{"compound": "Ga1 Ge1 V1", "space_group": "No. 151", "method": "PET-OMat-S (machine-learned potential)", "remark": "without LO-TO splitting", "ω_max(Γ) [1/cm]": 295}